Calculated properties

formula & space group & case & method & remark & harmonic average of the effective mass of holes over crystal directions [m_e] \\
\hline
tausonite (STO) & - & - & PBE & doubtful & 1.156 \\
AlBi2O6Sc & R3, rhombohedral & 1 + 1 superlattice & LAK & doubtful & 2.005 \\
AlAsGaP & Pc, monoclinic & 2 + 2 superlattice & GLLB-SC & - & 0.301 \\
CdSSeZn & Pmm2, orthorhombic & 3 + 3 superlattice & r2SCAN & - & 0.340 \\
CsLuS2 & R-3m, rhombohedral & - & LAK & - & 0.598 \\